Simulation summary

SevenNet-0 (machine-learned potential) gives ZrGeSi2O8 in C2/m a Voigt–Reuss–Hill shear modulus of 126.2 GPa, a VRH-averaged elastic modulus E of 319.9 GPa, a polycrystalline Poisson's ratio ν (Hill average) of 0.267, a longitudinal acoustic velocity (polycrystalline average) of 8.917 km/s, a transverse sound velocity v_t of the polycrystalline aggregate of 5.026 km/s and a Debye characteristic temperature from elastic data of 782.2 K. PET-OMat-S (machine-learned potential) gives HgZn5Te6 in Pm, #6 a Voigt–Reuss–Hill shear modulus of 18.68 GPa, a VRH-averaged elastic modulus E of 48.60 GPa, a polycrystalline Poisson's ratio ν (Hill average) of 0.301, a longitudinal acoustic velocity (polycrystalline average) of 3.354 km/s, a transverse sound velocity v_t of the polycrystalline aggregate of 1.790 km/s and a Debye characteristic temperature from elastic data of 190.1 K. PET-OMat-S (machine-learned potential) predicts that In2GaBSb4 in Pm, #6 has a Voigt–Reuss–Hill shear modulus of 25.42 GPa and a VRH-averaged elastic modulus E of 64.45 GPa. GGA-PBEsol gives In2AlN3 in Immm a Voigt–Reuss–Hill shear modulus of 119.2 GPa and a VRH-averaged elastic modulus E of 298.0 GPa. SevenNet-0 (machine-learned potential) gives RuFeAl2 in P4/mmm a Voigt–Reuss–Hill shear modulus of 69.95 GPa, a VRH-averaged elastic modulus E of 180.7 GPa, a stiffness matrix element C11 of 184.9 GPa, a stiffness matrix element C12 of 116.2 GPa, a stiffness matrix element C13 of 121.4 GPa and a stiffness matrix element C33 of 219.7 GPa. PET-OMat-S (machine-learned potential) predicts that Ta2NbCN2 in P-6m2 has a Voigt–Reuss–Hill shear modulus of 195.2 GPa, a VRH-averaged elastic modulus E of 484.4 GPa, a stiffness matrix element C11 of 558.2 GPa, a stiffness matrix element C12 of 166.1 GPa, a stiffness matrix element C13 of 163.1 GPa and a stiffness matrix element C33 of 723.4 GPa. PET-OMAD-S+D3(BJ) (machine-learned potential) gives orthorhombic BaCl2 in Pnma, #62 a Voigt–Reuss–Hill shear modulus of 14.57 GPa, a VRH-averaged elastic modulus E of 38.69 GPa, a polycrystalline Poisson's ratio ν (Hill average) of 0.327, a longitudinal acoustic velocity (polycrystalline average) of 3.662 km/s, a transverse sound velocity v_t of the polycrystalline aggregate of 1.856 km/s and a Debye characteristic temperature from elastic data of 205.8 K. PET-MAD-S 1.6 (machine-learned potential) predicts that SrGaAl2Si in P-3m1 has a Voigt–Reuss–Hill shear modulus of 22.61 GPa, a VRH-averaged elastic modulus E of 59.57 GPa, a stiffness matrix element C11 of 98.84 GPa, a stiffness matrix element C12 of 35.87 GPa, a stiffness matrix element C13 of 31.72 GPa and a stiffness matrix element C33 of 92.88 GPa.